{"compound": "(101) face of α-cristobalite SiO2 carrying 4.9 NH2 per nm²", "system": "etch step (*O)2SiF2 + HF(g) + HF(g) → (*O)SiF3 + *OH + HF(g) (HF breaking the Si-O back bond, with a second HF as the proton's relay; once the site has reacted with 1 HF), 1.63 nm² cell", "method": "HSE06-D3(BJ)//r2SCAN+rVV10 with a ωB97M-V cluster correction", "remark": "not checked against measurements; the surface is metastable, as it has a lower form", "co-adsorption energy of both molecules before reaction (negative if bound) [eV]": -1.28, "reaction energy (from the separated reactants to the separated products) [eV]": -0.20, "reaction energy (from the separated reactants to the adsorbed products, before desorption) [eV]": -0.63}
{"compound": "β-phase Si3N4 (0001) surface functionalized with NH2 at 6.0 groups/nm² and NH at 6.0 groups/nm²", "system": "etch step (*N)2(*NH)Si(SH) + HF(g) + H2O(g) → (*N)2(*NH)SiF + H2O(g) + H2S(g) (HF replacing SH, with H2O as the proton's relay), 1.50 nm² cell", "method": "rev-vdW-DF2//r2SCAN+rVV10", "remark": "not checked against measurements", "co-adsorption energy of both molecules before reaction (negative if bound) [eV]": -1.33}